DFT results

We ran DFT (r2SCAN) on YMg2ZrAu4 (P4/mmm) and found that its plasma energy is 5.6 eV, its root mean square Fermi speed is 0.67 ×10⁶ m/s, its coupling weighted logarithmic mean phonon energy is 6.4 meV, its coupling weighted root mean square phonon energy is 10 meV, its lambda times mean square phonon energy is 74 meV² and its phonon energy below which half of lambda lies is 5.7 meV.
When SiTi2 (I4/mcm) is calculated with DFT (r2SCAN), the plasma energy is 3.1 eV, the root mean square Fermi speed is 0.37 ×10⁶ m/s, the coupling weighted logarithmic mean phonon energy is 26 meV, the coupling weighted root mean square phonon energy is 28 meV, the lambda times mean square phonon energy is 190 meV² and the phonon energy below which half of lambda lies is 25 meV.
When ZrTiN2 (R-3m) is calculated with DFT (r2SCAN), the plasma energy (a) is 7.4 eV and the plasma energy (c) is 7.6 eV.
We ran DFT (r2SCAN) on Bi2CoHf6 (P-62m) and found that its plasma energy is 3.3 eV, its root mean square Fermi speed is 0.40 ×10⁶ m/s, its states of both spins at Fermi level is 0.54 per eV per atom, its electron phonon coupling lambda is 0.56, its transport electron phonon coupling is 0.76 and its phonon energy below which half of the transport coupling lies is 7.6 meV.
We ran DFT (r2SCAN) on AgBa4RhZn2 (P-6m2) and found that its plasma energy (a) is 2.3 eV and its plasma energy (c) is 2.3 eV.
When BaSn5 (P6/mmm) is calculated with PBEsol + SOC, the plasma energy (a) is 7.1 eV and the plasma energy (c) is 3.2 eV.
When PdSbSe (P2_13) is calculated with PBEsol + SOC, the plasma energy is 3.2 eV, the root mean square Fermi speed is 0.43 ×10⁶ m/s, the states of both spins at Fermi level is 0.45 per eV per atom, the electron phonon coupling lambda is 0.37, the transport electron phonon coupling is 0.36 and the phonon energy below which half of the transport coupling lies is 13 meV.
When Al2Ge2La (P-3m1) is calculated with DFT (r2SCAN), the plasma energy is 4.4 eV, the root mean square Fermi speed is 0.69 ×10⁶ m/s, the states of both spins at Fermi level is 0.35 per eV per atom, the electron phonon coupling lambda is 0.38, the transport electron phonon coupling is 0.41 and the phonon energy below which half of the transport coupling lies is 14 meV.